DFT results

CuBa2Si2O7 [P-421m], oxygen-site chlorine (site 1 of 3), 1/28 substitution by MACE-MPA-0 (machine-learned potential) → substitution energy 3.46 eV
beta′-Mg9Si5, magnesium-site gold (4-fold site), 1/18 substitution by r²SCAN → substitution energy -0.08 eV
Rb2PtBr2I4 [I4/mmm], S substituting for Br, 1 in 8 by r²SCAN → substitution energy 2.00 eV
silicon(IV) selenide [P21/c], selenium-site tellurium (site 3 of 4), 1/32 substitution by r2SCAN+D3(BJ) → substitution energy 0.72 eV
La6IrP2Se3 [P-1], Cl substituting for Se (site 2 of 2), 1 in 9 by r2SCAN+SOC (remark: doubtful: it includes the strain energy of another functional's geometry) → substitution energy 0.38 eV
Sn2As2Se5 [P-3m1], Br substituting for Se (next to 3 As), 1 in 20 by HSE06 (remark: doubtful: it includes the strain energy of another functional's geometry) → substitution energy -0.51 eV
NbSn4S8Se2 [P-3m1], Sb substituting for Sn (next to 3 S and 3 Se), 1 in 16 by r2SCAN+rVV10 → substitution energy 1.07 eV
TaCr2 [Fd-3m], Mn substituting for Cr, 1 in 16 by r²SCAN → substitution energy 0.07 eV
AuTa4C2As [P-6m2], arsenic-site antimony, 1/4 substitution by HSE06 → substitution energy 1.80 eV
MoSi2-type AlCr2, chromium-site zirconium, 1/18 substitution by AM05 (remark: doubtful: it includes the strain energy of another functional's geometry) → substitution energy 1.57 eV
Sc6SbSe5 [C2/m], selenium-site tellurium (site 1 of 3), 1/20 substitution by MACE-MPA-0 (machine-learned potential) → substitution energy 1.01 eV
Ti4HfSe8Te2 [P-3m1], titanium-site aluminum (site 1 of 2), 1/12 substitution by HSE06+D3(BJ) → substitution energy 1.75 eV
NaTePO5 [P-1], oxygen-site nitrogen (site 5 of 5), 1/20 substitution by HSE06 → substitution energy 4.83 eV
In6TeS3Se2 [P3m1], O substituting for S (site 2 of 3), 1 in 9 by SevenNet-0 (machine-learned potential) (remark: doubtful: it includes the strain energy of another functional's geometry) → substitution energy -0.54 eV
TlSe-type GaInTe2, indium-site hafnium, 1/8 substitution by r²SCAN (remark: doubtful: the cell's symmetry or starting geometry may have kept it from a lower structure) → substitution energy 1.67 eV
SC16 gallium monoarsenide [Pa-3], arsenic-site selenium, 1/16 substitution by PBEsol+D3(BJ) (remark: doubtful: it includes the strain energy of another functional's geometry) → substitution energy 0.05 eV
PdZr2S4 [I41/amd], sulfur-site selenium, 1/16 substitution by SOGGA (remark: doubtful: it includes the strain energy of another functional's geometry) → substitution energy 0.49 eV
Cd2SrGe2 [I4/mmm], germanium-site aluminum, 1/10 substitution by PET-OMAD-S (machine-learned potential) → substitution energy 0.04 eV
chalcopyrite silver aluminum ditelluride, silver-site arsenic, 1/8 substitution by PBEsol → substitution energy 1.79 eV
Al3NiHf2 [P63/mmc], hafnium-site zirconium, 1/12 substitution by r²SCAN → substitution energy -0.14 eV
Hf3PtS8 [C2/m], As substituting for S (site 3 of 4), 1 in 24 by rVV10 → substitution energy 2.22 eV
cubic palladium diselenide, palladium-site tungsten, 1/8 substitution by N12 → substitution energy 0.47 eV
Mg3HgSe4 [Pmn21], Ag substituting for Hg, 1 in 4 by MACE-MPA-0 (machine-learned potential) → substitution energy 0.29 eV
hafnium(IV) sulfide, sulfur-site selenium in a sheet, 1/24 substitution by PET-OMat-S (machine-learned potential) → substitution energy 0.36 eV
Ba2TlNbO6 [I4/m], Hg substituting for Tl, 1 in 4 by N12 (remark: doubtful: it includes the strain energy of another functional's geometry) → substitution energy 2.12 eV
Y2La2Ge2O [I4/mmm], oxygen-site boron, 1/5 substitution by HSE06 → substitution energy 6.01 eV
tetragonal YC2 [I4/mmm], Na substituting for Y, 1 in 8 by BEEF-vdW → substitution energy 2.37 eV
Bi2SnPd6 [Cm], tin-site antimony, 1/4 substitution by PET-OMat-S (machine-learned potential) → substitution energy 0.39 eV
Bi8Se3 [C2/m], P substituting for Se (6-fold site), 1 in 9 by SevenNet-0+D3(BJ) (machine-learned potential) (remark: doubtful) → substitution energy 0.92 eV
Zn5Cd3Te8 [P1], tellurium-site chlorine (site 7 of 8), 1/16 substitution by r²SCAN → substitution energy 0.56 eV
ZrHf2SiC4 [P3m1], silicon-site indium, 1/4 substitution by MS1 (remark: doubtful: it includes the strain energy of another functional's geometry) → substitution energy 1.53 eV
hexagonal tungsten silicide, silicon-site rhodium, 1/18 substitution by vdW-DF-cx (remark: doubtful: it includes the strain energy of another functional's geometry) → substitution energy 0.19 eV